DFT results

Q: What does DFT-PBE give for copper disulphide (CuS$_2$) (Pa$\bar{3}$)?
A: The ρ$_{calc}$ is 4.30 g/cm3, the signed distance to the hull of all other phases (positive above) is 36 meV per atom, the cohesive energy (E$_{coh}$) is 3.31 eV atom⁻¹ and the electronic density of states at the Fermi level N(E$_F$) is 0.50 per eV per atom.
As measured, it has a density of 4.24 g/cm³ (pyrite type).

Q: What does DFT-r2SCAN give for Li2ZnAl2S5 (C2)?
A: The ρ$_{calc}$ is 2.48 g/cm3, the signed distance to the hull of all other phases (positive above) is 26 meV per atom and the cohesive energy (E$_{coh}$) is 4.01 eV atom⁻¹.

Q: What does DFT-r2SCAN give for the thallium cadmium fluoride Tl$_2$CdF$_4$ (Pbam)?
A: The ρ$_{calc}$ is 7.58 g/cm3, the signed distance to the hull of all other phases (positive above) is 19 meV per atom and the cohesive energy (E$_{coh}$) is 3.38 eV atom⁻¹.

Task: estimate the DFT-r2SCAN result for the radium bismuth oxide Ra$_3$Bi$_4$O$_{12}$ (Im$\bar{3}$m).
Answer: ρ$_{calc}$ 8.83 g/cm3, signed distance to the hull of all other phases (positive above) 34 meV per atom, cohesive energy (E$_{coh}$) 4.19 eV atom⁻¹ and electronic density of states at the Fermi level N(E$_F$) 0.08 per eV per atom

Q: What does r²SCAN+D4 give for SbSeCl$_9$ (C2/m)?
A: The ρ$_{calc}$ is 2.63 g/cm3 and the signed distance to the hull of all other phases (positive above) is 13 meV per atom.

Q: What does r²SCAN+rVV10 give for K2As3 (Fmmm)?
A: The ρ$_{calc}$ is 3.27 g/cm3, the signed distance to the hull of all other phases (positive above) is -21 meV per atom and the cohesive energy (E$_{coh}$) is 2.74 eV atom⁻¹.

Q: What does DFT-r2SCAN give for Ho5Tl3 (C2/c)?
A: The ρ$_{calc}$ is 10.51 g/cm3, the signed distance to the hull of all other phases (positive above) is 5 meV per atom and the electronic density of states at the Fermi level N(E$_F$) is 0.78 per eV per atom.

Q: What does r²SCAN+U give for manganic phosphate (MnPO$_4$) (I$\bar{4}$)?
A: The ρ$_{calc}$ is 3.15 g/cm3 and the signed distance to the hull of all other phases (positive above) is 81 meV per atom.
When MnPO4 (purpurite, Pnma) is measured, the density is 3.4 g/cm³.

Q: What does DFT-r2SCAN give for the thallium copper selenide TlCu$_3$Se$_2$ (C2/m)?
A: The ρ$_{calc}$ is 7.78 g/cm3, the signed distance to the hull of all other phases (positive above) is 20 meV per atom and the cohesive energy (E$_{coh}$) is 3.38 eV atom⁻¹.

Q: What does DFT-r2SCAN give for the cesium lithium oxide CsLiO (I4/mmm)?
A: The ρ$_{calc}$ is 3.56 g/cm3 and the cohesive energy (E$_{coh}$) is 3.14 eV atom⁻¹.

Task: estimate the DFT-PBE result for the Mn-Pt-Be compound MnPtBe$_2$ (Fm$\bar{3}$m).
Answer: ρ$_{calc}$ 10.18 g/cm3, signed distance to the hull of all other phases (positive above) 5 meV per atom, cohesive energy (E$_{coh}$) 4.68 eV atom⁻¹ and electronic density of states at the Fermi level N(E$_F$) 0.60 per eV per atom

Q: What does DFT-r2SCAN give for HfNiBi (F-43m)?
A: The ρ$_{calc}$ is 12.35 g/cm3, the signed distance to the hull of all other phases (positive above) is 158 meV per atom, the cohesive energy (E$_{coh}$) is 4.67 eV atom⁻¹ and the electronic density of states at the Fermi level N(E$_F$) is 0.56 per eV per atom.

Task: estimate the DFT-r2SCAN result for the indium protactinium fluoride InPaF$_6$ (Cmme).
Answer: ρ$_{calc}$ 5.38 g/cm3, signed distance to the hull of all other phases (positive above) 18 meV per atom and cohesive energy (E$_{coh}$) 5.28 eV atom⁻¹

Task: estimate the r²SCAN+rVV10 result for the cesium lanthanum copper telluride CsLaCuTe$_3$ (Cmcm).
Answer: ρ$_{calc}$ 5.45 g/cm3, signed distance to the hull of all other phases (positive above) 96 meV per atom, cohesive energy (E$_{coh}$) 3.89 eV atom⁻¹ and electronic density of states at the Fermi level N(E$_F$) 0.88 per eV per atom

Q: What does r²SCAN+rVV10 give for the Li-Ba-Bi compound LiBaBi (Pnma)?
A: The ρ$_{calc}$ is 6.11 g/cm3, the signed distance to the hull of all other phases (positive above) is -68 meV per atom and the cohesive energy (E$_{coh}$) is 3.16 eV atom⁻¹.

Q: What does DFT-r2SCAN give for Cu2TiAl (I4/mmm)?
A: The ρ$_{calc}$ is 6.21 g/cm3, the signed distance to the hull of all other phases (positive above) is 79 meV per atom, the cohesive energy (E$_{coh}$) is 4.27 eV atom⁻¹ and the electronic density of states at the Fermi level N(E$_F$) is 0.65 per eV per atom.

Task: estimate the DFT-r2SCAN result for the lead fluoride PbF$_3$ (R$\bar{3}$).
Answer: ρ$_{calc}$ 6.02 g/cm3 and cohesive energy (E$_{coh}$) 3.64 eV atom⁻¹

Task: estimate the DFT-r2SCAN result for the Hf-Ti-Ni compound HfTiNi$_6$ (P4/mmm).
Answer: ρ$_{calc}$ 10.00 g/cm3, signed distance to the hull of all other phases (positive above) 32 meV per atom, cohesive energy (E$_{coh}$) 5.32 eV atom⁻¹ and electronic density of states at the Fermi level N(E$_F$) 0.19 per eV per atom

Q: What does DFT-r2SCAN give for LiOH·H$_2$O (Pm)?
A: The ρ$_{calc}$ is 1.54 g/cm3, the signed distance to the hull of all other phases (positive above) is 20 meV per atom and the cohesive energy (E$_{coh}$) is 3.72 eV atom⁻¹.
Experiment gives LiOH(H2O) (C2/m) a density of 1.51 g/cm³ (293 K).

Q: What does r²SCAN+rVV10 give for RbAuBr3Cl (P-1)?
A: The ρ$_{calc}$ is 4.94 g/cm3, the signed distance to the hull of all other phases (positive above) is -4 meV per atom and the cohesive energy (E$_{coh}$) is 2.67 eV atom⁻¹.
Experimentally, RbAuBr3Cl (phase not stated) has a density of 4.7 g/cm³ (pycnometry).

Task: estimate the DFT-PBE result for the sodium manganese chloride Na$_2$MnCl$_4$ (Fd$\bar{3}$m).
Answer: ρ$_{calc}$ 2.28 g/cm3, signed distance to the hull of all other phases (positive above) 15 meV per atom and cohesive energy (E$_{coh}$) 3.21 eV atom⁻¹
Experimentally, Na2MnCl4 (Sr2PbO4 type, Pbam) has a density of 2.53 g/cm³ (single crystal, flotation in toluene).

Task: estimate the DFT-PBE result for niobium(IV) chloride (NbCl$_4$) (Immm).
Answer: ρ$_{calc}$ 2.46 g/cm3, signed distance to the hull of all other phases (positive above) -11 meV per atom and cohesive energy (E$_{coh}$) 3.89 eV atom⁻¹
Experiment gives NbCl4 (monoclinic, C2/m) a density of 3.2 g/cm³ (298 K).

Task: estimate the DFT-PBEsol result for Mn5Si3-type Zr5Si3 (P63/mcm).
Answer: ρ$_{calc}$ 5.98 g/cm3 and electronic density of states at the Fermi level N(E$_F$) 0.39 per eV per atom
In experiments on it, the density is 5.9 g/cm³.

Q: What does DFT (LDA) give for the Sr-Pb compound SrPb$_3$ (I4/mmm)?
A: The ρ$_{calc}$ is 10.04 g/cm3 and the electronic density of states at the Fermi level N(E$_F$) is 0.54 per eV per atom.

Q: What does DFT-PBE give for the Ti-In compound Ti$_3$In (Pm$\bar{3}$m)?
A: The ρ$_{calc}$ is 5.93 g/cm3, the signed distance to the hull of all other phases (positive above) is 10 meV per atom, the cohesive energy (E$_{coh}$) is 4.66 eV atom⁻¹ and the electronic density of states at the Fermi level N(E$_F$) is 1.01 per eV per atom.

Q: What does r²SCAN+rVV10 give for the potassium thallium zinc chloride KTlZnCl$_4$ (P2$_1$/m)?
A: The ρ$_{calc}$ is 3.88 g/cm3 and the cohesive energy (E$_{coh}$) is 3.10 eV atom⁻¹.

Task: estimate the DFT-r2SCAN result for the Co-Ni-Sn compound CoNiSn (P6$_3$/mmc).
Answer: ρ$_{calc}$ 9.47 g/cm3, signed distance to the hull of all other phases (positive above) 159 meV per atom, cohesive energy (E$_{coh}$) 4.20 eV atom⁻¹ and electronic density of states at the Fermi level N(E$_F$) 0.29 per eV per atom

Q: What does r²SCAN+D4 give for Si$_2$H$_5$Cl$_3$ (Cm)?
A: The ρ$_{calc}$ is 1.39 g/cm3 and the signed distance to the hull of all other phases (positive above) is 10 meV per atom.

Task: estimate the DFT-r2SCAN result for the erbium osmium silicide ErOsSi (Cmcm).
Answer: ρ$_{calc}$ 12.04 g/cm3 and electronic density of states at the Fermi level N(E$_F$) 0.636 per eV per atom

Q: What does DFT-PBE give for the manganese nickel hydride MnNi$_3$H (Pm$\bar{3}$m)?
A: The ρ$_{calc}$ is 8.03 g/cm3, the signed distance to the hull of all other phases (positive above) is -2 meV per atom, the cohesive energy (E$_{coh}$) is 4.17 eV atom⁻¹ and the electronic density of states at the Fermi level N(E$_F$) is 0.79 per eV per atom.

Task: estimate the r²SCAN+rVV10 result for Rb2PdPb5 (Cmcm).
Answer: ρ$_{calc}$ 6.90 g/cm3, signed distance to the hull of all other phases (positive above) 45 meV per atom, cohesive energy (E$_{coh}$) 2.93 eV atom⁻¹ and electronic density of states at the Fermi level N(E$_F$) 0.40 per eV per atom

Task: estimate the DFT-PBE result for the potassium barium niobium selenide KBaNbSe$_4$ (P2$_1$/m) (spin-unpolarized).
Answer: ρ$_{calc}$ 3.87 g/cm3 and cohesive energy (E$_{coh}$) 4.19 eV atom⁻¹